* amorphous InGaZnO4, In atom (bonded to 5 O; to 6 O without the defect; 2.37 Å from the defect) at an O vacancy holding one H (charge -1; as H on metal; the missing O was bonded to 2 Ga and 1 Zn; nearest metals In at 2.0 Å, In at 2.1 Å, In at 2.4 Å, Ga at 2.8 Å and Ga at 3.5 Å): LAK on r2SCAN geometries (remark: such values missed their lab check, which had only other elements; a learned potential made the glass; it may ionize in a larger cell; metals trap two of the electrons, and in HSE06 such forms are almost never as stable as charge +1) ¹¹⁵In quadrupole coupling C_Q (eQV_zz/h) -343 MHz